* Ge(111) surface with each topmost Ge atom bonded to one H atom, etch step (*Ge)SiH(OH)2 + HF(g) → *GeH + SiHF(OH)2(g) (HF breaking the last Si-Ge back bond), computational cell spanning 1.25 nm² in the surface plane: r²SCAN+rVV10 length of the new germanium–hydrogen bond in the reaction product 1.54 Å